DFT results

With LAK on r²SCAN geometries, we obtain for an In atom (neighbours O at 2.14, 2.16, 2.24, 2.27, 2.32 and 2.35 Å; nearest metal Zn at 3.15 Å; 3.85 Å from the defect) at an O vacancy (charge +1; the missing O was bonded to 1 In and 3 Ga; nearest metals Ga at 2.0 Å, Ga at 2.3 Å, Ga at 2.4 Å, In at 2.5 Å and Ga at 3.7 Å) in amorphous form of InGaZnO₄ (remark: a learned potential made the glass; it may ionize in a larger cell; this form is never the stable one in HSE06) a s-like net spin within the atom's PAW radius of 0.002 electrons, a p-orbital spin population in the atom's PAW sphere of 0.000 electrons and a d component of the site-projected spin magnetisation (PAW sphere) of 0.000 electrons.